Calculated properties

formula & symmetry & functional & G [GPa] & modulus of elasticity [GPa] \\
\hline
Hf$_{12}$Ti$_{35}$Be & #38 & r²SCAN & 46 & 121 \\
Ge$_2$ON$_2$ & #36 & r2SCAN+rVV10 & 64 & 152 \\
K2CuAlAs2 & Ibam & r2SCAN+rVV10 & 20 & 51 \\
Al$_2$WO$_6$ & #136 & r²SCAN & 144 & 361 \\
GdTaO4 & P2/c & r²SCAN & 74 & 193 \\
Ni$_2$RhSi$_6$ & #71 & r²SCAN & 68 & 180 \\
YHf$_2$N$_3$ & #164 & r²SCAN & 169 & 412 \\
HgGaIO$_6$ & #163 & r2SCAN+rVV10 & 36 & 98 \\